First-principles data

- one F atom replacing one O atom in amorphous In-Ga-Zn oxide (In:Ga:Zn atomic ratio 5:1:6), at an O site originally bonded to Zn at 1.97 Å, In at 2.05 Å, In at 2.12 Å, Zn at 2.33 Å, Fermi level at the conduction band minimum, against ½F2 and ½O2: HISS (remark: a learned potential made the glass; not checked against measurements; one site in one model; includes a lasting rearrangement of the glass) E_f (q = -1) 1.35 eV
- Al/Sc-terminated Al₃Sc(111) with adsorbed CH: optB88-vdW//rev-vdW-DF2 (remark: the same calculation in rev-vdW-DF2 missed its lab check) formation energy ΔEf with respect to gaseous CH₄ and H₂ 1.21 eV
- Ta((CH3)3CN)(N(CH3)2)N adsorbed on N-terminated ε-TaN(10-11): optB88-vdW//rev-vdW-DF2 (remark: the same calculation in rev-vdW-DF2 missed its lab check) reaction energy to form it from solid tantalum and gaseous CH₄, NH₃ and H₂ -0.14 eV
- WO₂(C₂H₄)Cl adsorbed on the W (110) facet: optB88-vdW//rev-vdW-DF2 (remark: the same calculation in rev-vdW-DF2 missed its lab check; some starts fell apart, so it may be short-lived) ΔEf (vs. W(s), CH₄(g), HCl(g), H₂O(g), H₂(g)) -2.89 eV
- C(CCH)CCHCHCH ring adsorbed on Al/Ni-terminated NiAl(110): r²SCAN+rVV10//rev-vdW-DF2 (remark: the same calculation in rev-vdW-DF2 missed its lab check) formation energy ΔEf with respect to gaseous CH₄ and H₂ 9.96 eV
- Mo(cyclo[CCHCHCHCHCH])(C₆H₆) on Mo(111): RPBE//rev-vdW-DF2 (remark: the same calculation in rev-vdW-DF2 missed its lab check) formation energy, ΔE_form, using solid Mo, CH₄ gas and H₂ gas as references 13.67 eV
- molecular O₂ interstitial defect in amorphous InZnO (In/Zn = 5/1), site next to a void, relaxing at q = 0 to triplet O₂ with no O–metal bonds, Fermi level at the CBM, referenced to gas-phase O₂: DFT-r2SCAN (remark: a learned potential made the glass; not checked against measurements, and a related check on crystals missed; without dispersion; one site in one model) E_f (q = 0) 0.89 eV, E_f (q = -2) 0.27 eV
- Ru(CH3NC(CH3)NCH2)(Me-amd)(CO)2 adsorbed on Ru(10-11), Me-amd: N,N'-dimethylacetamidinate: RPBE//rev-vdW-DF2 (remark: the same calculation in rev-vdW-DF2 missed its lab check) ΔEf (vs. Ru(s), CH₄(g), NH₃(g), H₂O(g), H₂(g)) 14.23 eV
- N on O's site in amorphous Ga-Zn oxide (Ga:Zn = 1:5), at an O site originally bonded to Ga at 1.80 Å, Ga at 1.82 Å, Zn at 1.96 Å, Fermi level at the conduction band minimum, against ½N2 and ½O2: DFT-HSE06 (remark: a learned potential made the glass; not checked against measurements, and a related check on crystals missed; one site in one model) E_f (q = -1) 3.94 eV
- O_i defect in amorphous Ga-Zn oxide, cation ratio Ga:Zn = 2:1, at a site where it rests at charge 0 as a peroxide ion, with O bonded to Ga at 1.92 Å, Zn at 1.96 Å, and O bonded to Ga at 1.87 Å, Fermi level at the conduction band minimum, against ½O2: DFT-r2SCAN (remark: a learned potential made the glass; not checked against measurements, and a related check on crystals missed; a single hole may be bound too weakly; one site in one model; a lower form of another sort isn't counted; the holes would rather be in the valence band) E_f (q = -1) -0.49 eV
- CF₃C(O)CC(CF₃)O adsorbed on the Rh (211) facet: rev-vdW-DF2 (remark: this method missed its lab check) energy of formation from H₂O(g), CH₄(g), HF(g) and H₂(g) 8.87 eV
- Ni/Si-terminated NiSi(111) with adsorbed CH₂CCCHCHC: optB88-vdW//rev-vdW-DF2 (remark: the same calculation in rev-vdW-DF2 missed its lab check) formation energy ΔEf with respect to gaseous CH₄ and H₂ 7.08 eV
- interstitial fluorine in amorphous indium gallium zinc oxide (In:Ga:Zn = 3:1:2), site where it relaxes to a fluoride ion in the -1 charge state, d(F–In) = 2.09, 2.30, 2.56 Å, EF = EC, μ_F = ½E(F₂): HISS (remark: a learned potential made the glass; not checked against measurements; one site in one model) E_f (q = -1) -3.38 eV
- SiClCH3 adsorbed on Si-terminated MnP-type RhSi(011) (axes b < a < c): optB88-vdW//rev-vdW-DF2 (remark: the same calculation in rev-vdW-DF2 missed its lab check; some starts fell apart, so it may be short-lived) energy of formation from CH₄(g), SiH₄(g), HCl(g) and H₂(g) -1.85 eV
- interstitial oxygen in amorphous indium gallium zinc oxide (In:Ga:Zn = 1:3:6), mean over 3 sites with 2 Ga + 2 Zn around the defect's anion, Fermi level at the conduction band minimum, against ½O2: DFT-HSE06 (remark: a learned potential made the glass; not checked against measurements, and a related check on crystals missed) E_f (q = -2) -1.41 eV
- Ir(C₂H₅)(CO)₃ adsorbed on the Ir (111) facet: RPBE//rev-vdW-DF2 (remark: the same calculation in rev-vdW-DF2 missed its lab check; a ligand is bound by another atom than usual; some starts fell apart, so it may be short-lived) reaction energy to form it from solid iridium and gaseous CH₄, H₂O and H₂ 6.53 eV